r²SCAN+rVV10 gives the short-circuited Mo/o-Hf₀.₅Zr₀.₅O₂/Mo heterostructure (polar Pca2_1 phase, all layers (001)-oriented) (MFM stack with abrupt interfaces, single-domain ordered-alloy FE of 8 cation layers, BCC molybdenum strained to the FE lattice, P counted from nonpolar cubic fluorite) (remark: not checked against measurements; the electrode is strained by up to 5.6%) a normal component of the zero-field polarization for the geometry of the film's central layers, measured from centrosymmetric cubic fluorite of 59.1 μC/cm2, a dielectric displacement at the film centre of 59.8 μC/cm2 and an out-of-plane lattice strain in the center of the film relative to bulk under the same in-plane strain of -0.2 %.
r²SCAN+rVV10 gives (111)-oriented polar orthorhombic Hf₀.₅Zr₀.₅O₂ (space group Pca2_1) between short-circuited (0001)-oriented ruthenium electrodes (abrupt monodomain MFM stack, ordered alloy of 6 cation layers, hcp Ru strained to the ferroelectric, 1/2 additional N per terminal cation at the top electrode, P taken relative to cubic fluorite and pointing toward that electrode) (remark: not checked against measurements) a normal component of the zero-field polarization for the geometry of the film's central layers, measured from centrosymmetric cubic fluorite of 36.9 μC/cm2, a dielectric displacement at the film centre of 37.9 μC/cm2, an out-of-plane lattice strain in the center of the film relative to bulk under the same in-plane strain of -0.1 % and an average out-of-plane polar displacement of cations relative to anions in the bulk of 0.17 Å.